revTPSS predicts that PdAg (space group P-6m2, No. 187) (remark: doubtful: it includes the strain energy of another functional's geometry) has an energy relative to the CuPt-type phase of 12.80 meV atom⁻¹.